First-principles data

According to r2SCAN + transition-state theory with r2SCAN vibrations, CuAl (space group C2/m) (0.2 at.% excess Al, cell with β = 125°) (remark: this method missed its lab check on diffusion in compounds; leaves out a mechanism that could be faster; a lower path may exist) has an activation volume of the net-transport (not tracer) diffusivity of Al (along a) of -0.01 atomic volumes.